With HSE06//r²SCAN+rVV10, we obtain for the reaction NH2(surface) + HBr(g) → Br(surface) + NH3(g) on β-Si3N4(10-10) with 4.5 NH2 and 4.5 NH per nm², after replacing 1.5 NH2 per nm² by Br (1.32 nm² cell) (remark: not checked against measurements) a mean reaction energy (from zero up to this coverage) of -0.15 eV and a mean reaction energy (from 0.8 per nm² up to this coverage) of -0.07 eV.

Calculations on the reaction OH(surface) + HBr(g) → Br(surface) + H2O(g) on hydroxylated rutile SnO<sub>2</sub>(110) with 4.7 terminal and 4.7 bridging OH per nm², after replacement of 7.0 OH per nm² by Br (cell area 1.29 nm²) with rev-vdW-DF2//r²SCAN+rVV10 (remark: not checked against measurements; sensitive to the slab's thickness) yield a mean reaction energy (from zero up to this coverage) of -0.14 eV and a mean reaction energy (from 4.7 per nm² up to this coverage) of 0.11 eV.

With RPBE//r²SCAN+rVV10, we obtain for the reaction H(surface) + HI(g) → I(surface) + H2(g) on Si(110) with top-site H termination (one H per top Si atom) and 0.8 I per nm² substituted for H (cell area 1.25 nm²) (remark: r2SCAN+rVV10 missed its lab check on metals) a mean reaction energy (from zero up to this coverage) of -0.51 eV.

With rev-vdW-DF2//r²SCAN+rVV10, we obtain for the reaction Br(g) → Br(surface) on ZrN(100) slab, initially bare, with Br surface coverage of 9.5 atoms per square nanometre (cell area 0.84 nm²) (remark: not checked against measurements) a mean reaction energy (from zero up to this coverage) of -3.37 eV.

With (RPA+rSE)@PBEsol//r²SCAN+rVV10, we obtain for the reaction HF(g) → HF(surface, split or whole) on 4H-SiC(0001) surface with every top Si atom bearing one H, once 6.1 HF/nm² have been adsorbed (cell area 0.98 nm²) (remark: r2SCAN+rVV10 missed its lab check on metals; a rebuilt layer, which a real surface needn't reach; on the hexagonally stacked one of this polytype's two terraces) a mean reaction energy (from zero up to this coverage) of -1.11 eV.

Calculations on the reaction O(surface) + H2S(g) → S(surface) + H2O(g) on rearranged form of bare monoclinic ZrO2(001), after replacing 8.4 O per nm² by S (1.07 nm² cell) with r²SCAN+rVV10 (remark: not checked against measurements; a rebuilt layer, which a real surface needn't reach) yield a mean reaction energy (from zero up to this coverage) of 0.18 eV and a mean reaction energy (from 5.6 per nm² up to this coverage) of 0.72 eV.

With RPBE//r²SCAN+rVV10, we obtain for the reaction 1/2 Cl2(g) → Cl(surface) on Cl-saturated Ge(111) (one Cl bonded to each top Ge atom) after 9.6 Cl per nm² has been adsorbed (cell area 1.25 nm²) (remark: r2SCAN+rVV10 missed its lab check on metals; a rebuilt layer, which a real surface needn't reach) a mean reaction energy (from zero up to this coverage) of -0.94 eV and a mean reaction energy (from 6.4 per nm² up to this coverage) of -0.98 eV.

Calculations on the reaction HCl(g) → Cl(surface) + 1/2 H2(g) on bare Ru(10-10) following chlorine adsorption, 4.4 × 10¹⁴ cm⁻² Cl added (cell area 0.92 nm²) with r²SCAN+rVV10 (remark: this method missed its lab check; its electronic state is in doubt; r2SCAN+rVV10's magnetism here may be an artefact) yield a mean reaction energy (from zero up to this coverage) of -1.89 eV.